{"formula": "H_i in amorphous InGaZnO4 generated with a cooling rate of 270 K/ps", "case": "168-atom model no. 2", "xc": "DD-PBE0", "remark": "a learned potential made the glass; the activation energy is too high, to judge by measurements", "effective long-range hopping barrier with the deepest site as energy zero, charge +1 [eV]": 1.42}